First-principles data

According to r2SCAN, Bi1 O4 Y1 (space group I4_1/amd, no. 141) (keeping the YVO4 lattice) has a mean NN distance of 1.960 Å and an avg. NN distance at the Bi site (4 neighbors) of 1.918 Å.
At the revTPSS level, Co1 Cu4 Ru3 (space group P4mm, no. 99) shows a DOS near EF (about ±0.2 eV) of 0.793 states/eV per atom.
According to PBEsol, Al1 Fe2 V1 (space group Fm-3m, no. 225) (biaxially strained by -1% in the (001) plane) (remark: without LO-TO splitting) has a highest Γ-point phonon frequency of 401 cm-1.
At the PET-MAD-S 1.6 (machine-learned potential) level, Ag1 Al2 La1 Pt2 (space group P-3m1, no. 164) (remark: without LO-TO splitting) shows a highest Γ-point phonon frequency of 288 cm-1.
At the OFR2 level, platinum(II) oxide (space group P6_3mc, no. 186) shows a DOS near EF (about ±0.2 eV) of 0.650 states/eV per atom, a ⟨vF⟩ of 4.119 10⁵ m/s and a ΔE relative to P42/m of 404.0 meV atom⁻¹.
According to PBEsol, Ag2 Al1 Hg1 Sc4 (space group R-3m, no. 166) has a ΔHf of -0.41 eV/atom.
According to HSE06, Mn4N (space group Pm-3m) (+0.8% uniaxial strain along [111]) (remark: doubtful) has a strain energy Es of 0.460 meV atom⁻¹ and a tension-positive uniaxial stress of 1.268 GPa.
At the PBEsol+DMFT level, Fe1 Ni3 S4 (space group P-43m, no. 215) shows a maximum long-time d-shell magnetic moment in the paramagnetic phase of 0.620 Bohr magnetons, a maximum instantaneous local moment of a d shell of 1.896 Bohr magnetons and an effective mass enhancement of 1.548.
According to LDA, ruthenium tetroxide (space group C2/c, no. 15) (at a pressure of 1 GPa) has a CBM effective mass of 2.20 m₀.
According to optB86b-vdW, Hg4SSeTe2 (space group C2/m) has a calculated energy band gap of 0.00 eV.
At the HSE06 level, Fe1 Ge1 Mn1 (space group Pmmn, no. 59) shows a total magnetic moment per atom of 1.96 μB/atom.
At the PET-OMat-S (machine-learned potential) level, TiRuRhB (space group F-43m) shows a ΔHf of -0.33 eV/atom.